Calculated properties

We ran DFT (PBEsol) on Ga2PAs [#156] (-3% (0001) biaxial strain) and found that its perpendicular strain ε⊥ along the (0001) normal is 1.234 %. When lanthanum aluminium oxide [#156] is calculated with r2SCAN meta-GGA (remark: doubtful: it includes the strain energy of another functional's geometry), the E_form is -3.0 eV atom⁻¹. In experiments on La2Al2O6 (R-3c), the formation enthalpy is -3588 kJ/mol (298 K). We ran PBE+U on MgGdSn [#62] and found that its volume is 26 Å^3/atom. We ran PET-MAD-S 1.6 (machine-learned potential) on Al3P2As [#9] and found that its shear modulus (VRH average) is 44.98 GPa, its VRH Young's modulus is 112.5 GPa, its frequency of the highest optical mode at Γ in the computed cell is 427.9 1/cm and its total-energy difference E − E(ordered Imm2) is -0.404 meV atom⁻¹. We ran HSE06@PBE on Ga5Al3N8 [#8] (-1.2% (001) biaxial strain) and found that its calculated Eg^dir is 3.915 eV. When Al6P2As3Sb [#8] (+0.8% axial strain in the [001] direction) is calculated with DFT (PBE), the longest P bond length in the first coordination shell is 2.429 Å and the average transverse strain is -0.149 %. We ran PET-OMat-S (machine-learned potential) on Cs4HfPbCl12 [#166] and found that its shear modulus (VRH average) is 4.38 GPa, its VRH Young's modulus is 10.98 GPa, its C11 is 13.93 GPa, its C12 is 4.45 GPa, its C13 is 3.96 GPa and its C33 is 14.20 GPa. When YSc2InN4 [P2/m] (-1% uniaxial strain along [001]) is calculated with r2SCAN meta-GGA, the hole effective mass (harmonic mean over directions) is 0.432 mₑ, the strain energy Es is 1.340 meV atom⁻¹ and the applied uniaxial stress (σ > 0 for tension) is -3.296 GPa.